When the band of the O-H stretch of weakly hydrogen-bonded OH bonded to Si (the higher in wavenumber of 2 such; 2 modes per cell) at the reacting site before the step O-H* + SiMe3(OEt) → O-SiMe2(OEt)* + CH4 on α-cristobalite SiO2(101) with 4.9 single silanols per nm² (1.6 nm² cell) is calculated with rev-vdW-DF2 (remark: not checked against measurements), the out-of-plane IR intensity per cell is 5.0 km/mol.